DFT results

## Σ5 (210)[001] symmetric tilt grain boundary in fcc Ir, loading along the GB normal at 0 K, no Poisson relaxation, 30-site bicrystal cell, narrowest dimension 3.9 Å, GB separation 13 Å, cutoff 450 eV, strain from clean bicrystal length L0, σ > 0 in tension
DFT-PBEsol results
remark: not fully relaxed; a rearranged structure's, as it has already given way in part
normal stress under 10.5% tensile strain: 21.1 GPa
normal stress under 12% tensile strain: 19.6 GPa

## a perfect crystal of bcc Mo, pulled normal to (111) at 0 K with the lateral lattice held and no shear, in its smallest cell, which allows no slip, tension positive
RPBE results
normal stress under 0% tensile strain: -0.2 GPa
normal stress under 3% tensile strain: 10.0 GPa
normal stress under 6% tensile strain: 17.8 GPa
normal stress under 9% tensile strain: 23.5 GPa
normal stress under 12% tensile strain: 28.1 GPa
normal stress under 15% tensile strain: 31.8 GPa

## Hg substituting for Al at the Σ7 (321)[-111] symmetric tilt grain boundary in fcc Al, areal density of 1 Hg per 0.30 nm² of interface, extension normal to the interface at 0 K, in-plane cell vectors frozen, 52-site bicrystal, minimum width 4.9 Å, interfaces 14 Å apart, strain relative to the Hg-free bicrystal length, tensile stress positive
RPBE results
remark: not fully relaxed; a rearranged structure's, as it has already given way in part
normal stress under 24% tensile strain: 3.3 GPa

## Bi substituting for Cu at the Σ5 (310)[001] symmetric tilt grain boundary in fcc Cu, one Bi atom per 0.20 nm² of boundary, pulled along its normal at 0 K with the lateral lattice held, 40-site bicrystal 3.6 Å across at its narrowest with boundaries 12 Å apart, strain counted from the clean bicrystal's length, tension positive
RPBE results
normal stress under 18% tensile strain: 9.6 GPa
normal stress under 19.5% tensile strain: 10.0 GPa
normal stress under 20.25% tensile strain: 10.1 GPa

## Σ7 (321)[-111] symmetric tilt grain boundary in bcc W, loading along the GB normal at 0 K, no Poisson relaxation, 60-site bicrystal cell, narrowest dimension 5.5 Å, GB separation 13 Å, cutoff 450 eV, strain from clean bicrystal length L0, σ > 0 in tension
RPBE results
normal stress under 0% tensile strain: -0.4 GPa
normal stress under 3% tensile strain: 10.8 GPa
normal stress under 6% tensile strain: 19.8 GPa
normal stress under 9% tensile strain: 26.5 GPa
normal stress under 10.5% tensile strain: 28.9 GPa

## Σ3 (111)[1-10] symmetric tilt grain boundary in CsCl-type IrAl, loading along the GB normal at 0 K, no Poisson relaxation, 32-site bicrystal cell, narrowest dimension 4.2 Å, GB separation 14 Å, cutoff 450 eV, strain from clean bicrystal length L0, σ > 0 in tension
DFT-PBEsol results
remark: not fully relaxed
normal stress under 17.25% tensile strain: 20.5 GPa
normal stress under 18% tensile strain: 20.1 GPa